At the LAK on r2SCAN geometries level, a Zn atom (bonded to 4 O; 3.62 Å from the defect) at an O vacancy (charge 0; the missing O was bonded to 1 In, 1 Ga and 1 Zn; nearest metals In at 1.4 Å, Ga at 1.4 Å, Zn at 2.6 Å, Zn at 3.4 Å and Zn at 3.5 Å) in low-density amorphous InGaZnO4 (5.24 g/cm³) (remark: such values missed their lab check; a learned potential made the glass) shows a ⁶⁷Zn quadrupole coupling constant (C_Q) of 38.6 MHz.